Computed values

exit-channel complex of the gas-phase ligand exchange MoF₅ + Al(N(CH₃)₂)3 → Mo(N(CH₃)₂)F₄ + Al(N(CH₃)₂)2F, doublet by ωB97X-D3(BJ) → integrated spin density on the atoms of reactant 1 1.07
gas-phase ligand-exchange TS for ReCl₅ + SiH₂Cl₂ → ReHCl₄ + SiHCl₃, triplet path by ωB97X-D3(BJ) → integrated spin density on the atoms of reactant 1 2.00